[ωB97M-V/C-PCM//B3LYP-D4] rupture of the Ge–N bond of GeF₃-NHGe(OH)₃ (a molecular model of the oxidised surface of germanium nitride) by the OH⁻ anion in water, 3 added explicit waters, c(etchant) = 1 mol/L, along the associative path (remark: this method missed its lab check): Gibbs energy change from the separated reactants to the fifth transition state (Ge–N bond rupture) at 25 °C = -117.9 kJ mol⁻¹, ΔG of the product complex vs. separated reactants (25 °C) = -122.1 kJ mol⁻¹